formula  symmetry  method  remark  formation energy [eV atom⁻¹]
TaScN2O  #46  WC  doubtful: it includes the strain energy of another functional's geometry  -2.2
Ti4TaAg3Al2  P4mm  HSE06  doubtful: it includes the strain energy of another functional's geometry  0.0
ScBN2  #10  PBEsol  -  -0.6
Si2TiS3Se3  #156  r2SCAN+D3(BJ)  -  -0.8